compound & space group & system & method & result \\
\hline
Li$_2$Bi$_2$Se$_3$S(100) & #44 & thickness t = 8.4 Å & PBE0@PBE & calculated band gap E$_g$ 1.83 eV \\
Mg$_4$InSb(11-20) & #166 & thickness t = 9.5 Å & PBEsol & E$_{surf}$ 0.60 J/m^2 \\